{"formula": "cubic Pb1 Ru1", "sg": "No. 221", "xc": "PBEsol", "remark": "without LO-TO splitting", "maximum zone-center phonon frequency (no LO-TO splitting) [cm-1]": 142}
{"formula": "monoclinic Hf1 Pt1 Se6 Sn1", "sg": "No. 8", "xc": "rVV10", "remark": "without LO-TO splitting", "maximum zone-center phonon frequency (no LO-TO splitting) [cm-1]": 226}
{"formula": "orthorhombic ordered ZnS0.25Te0.75", "sg": "No. 38", "xc": "LDA", "remark": "without LO-TO splitting", "maximum zone-center phonon frequency (no LO-TO splitting) [cm-1]": 279}
{"formula": "tetragonal Bi1 O2 Y2", "sg": "No. 139", "case": "+4.5% uniaxial strain along [100], other dimensions held", "xc": "HSE06", "remark": "without LO-TO splitting", "maximum zone-center phonon frequency (no LO-TO splitting) [cm-1]": 514}